Simulation summary

compound  symmetry  functional  result
Ti₂Mn₂FeAl(113) slab  Cmcm  DFT-r2SCAN  specific surface energy 2.07 J/m²
NiFeHfO₅  P2₁/c  r2SCAN+U+rVV10  atomic volume 10.2 A^3/atom